DFT results

1. rhombohedral Li2Pd3SO8 (R-3m): DFT (PBE) density of states within about 0.4 eV of the Fermi level 0.420 states/eV per atom
2. orthorhombic HfZr2N3 (Cmmm): DFT (PBE) density of states within about 0.4 eV of the Fermi level 0.308 states/eV per atom
3. trigonal Hf3V3Al6C10 (P-3m1), -2.25% biaxial strain in the (0001) plane: DFT (PBE) density of states within about 0.4 eV of the Fermi level 0.237 states/eV per atom
4. NbMo3S8 (P-6m2): PBE+D3(BJ) (remark: doubtful) density of states within about 0.4 eV of the Fermi level 0.188 states/eV per atom
5. SnSTe (P3m1), +3% uniaxial strain along [0001]: r²SCAN+D3(BJ) density of states within about 0.4 eV of the Fermi level 0.273 states/eV per atom, energy relative to the unstrained cell 1.676 meV/atom, uniaxial stress, positive in tension 0.621 GPa
6. monoclinic Si2GeSb4 (P21/m): WC density of states within about 0.4 eV of the Fermi level 0.354 states/eV per atom
7. trigonal Zr2Pt2SSe7 (P3m1): DFT-LDA density of states within about 0.4 eV of the Fermi level 0.183 states/eV per atom
8. monoclinic Ag7CuNi4Sn4 (Pm), -2% biaxial strain in the (010) plane: DFT-LDA density of states within about 0.4 eV of the Fermi level 0.445 states/eV per atom
9. hexagonal MoC (P63mc): DFT (PBE) density of states within about 0.4 eV of the Fermi level 0.523 states/eV per atom
10. orthorhombic Nb3MoSe8 (Pmm2): DFT-LDA (remark: doubtful: the k-mesh, or the interpolation on it, may be too coarse) density of states within about 0.4 eV of the Fermi level 0.630 states/eV per atom
11. hexagonal VNb5N6 (P-6m2): WC density of states within about 0.4 eV of the Fermi level 0.277 states/eV per atom
12. trigonal Ti2ZrN3 (P-3m1): DFT-LDA density of states within about 0.4 eV of the Fermi level 0.374 states/eV per atom